Calculated properties

| formula | symmetry | system | theory | result | experiment |
|---|---|---|---|---|---|
| CsGeO6I | P312 | fixed RbGeO6I cell | PBE0 | theoretical minimum direct band gap 5.641 eV | - |
| Pb3S2Se | C2/c | - | HISS+SOC | theoretical minimum direct band gap 0.393 eV | - |
| SrGaN | P4/nmm | - | MACE-MPA-0 (machine-learned potential) | Voigt–Reuss–Hill shear modulus 23.72 GPa; isotropic Young's modulus in the Voigt–Reuss–Hill (VRH) scheme 61.87 GPa; elastic constant C11 87.06 GPa; elastic constant C12 30.41 GPa; elastic constant C13 27.08 GPa; elastic constant C33 138.6 GPa | - |
| C | Fd-3m | uniaxial [111] strain of +2.4%, laterally clamped | HSE06 | theoretical band gap 5.29 eV | unstrained C (diamond, Fd-3m): band gap = 5.5 eV (300 K) |
| Hg5Se2Te3 | R3m | - | PBEsol | formation energy -0.16 eV per atom | - |
| SnPb3SeTe3 | P4/mmm | ε_biax = +3% in the (001) plane, all other strains zero | PET-OMat-S (machine-learned potential) | E(ε) − E(0) 18.04 meV atom⁻¹; mean in-plane normal stress in the tension-positive convention 2.682 GPa | - |
| SrMgAl4 | P6/mmm | -2% uniaxial strain along [11-20] | PBEsol | mean density of states in a window of roughly ±0.2 eV centred on EF 0.491 states/eV per atom | - |
| cubic inverse perovskite Sr3SiO | - | - | LDA | formation energy -1.52 eV per atom | - |